Calculated properties

1. GaF3(01-12) at its fivefold site, ligand transfer F* + AlCl(CH3)2 → CH3* + AlFCl(CH3), which hands CH3 to a top Ga atom (originally bonded to 5 F), 2.01 nm² cell: rev-vdW-DF2//r²SCAN+rVV10 (remark: not checked against measurements) energy of the most strongly bound state found relative to the separated reactants -2.92 eV, reaction energy from the most strongly bound state found to the separated products 2.37 eV
2. α-AlF3(01-12) at its fivefold site, ligand transfer F* + Sn(acac)2 → acac* + SnF(acac), which hands acac to a top Al atom (originally bonded to 5 F), 1.92 nm² cell: HSE06-D3(BJ)//r²SCAN+rVV10 (remark: not checked against measurements) energy of the most strongly bound state found relative to the separated reactants -4.11 eV, reaction energy from the most strongly bound state found to the separated products 2.64 eV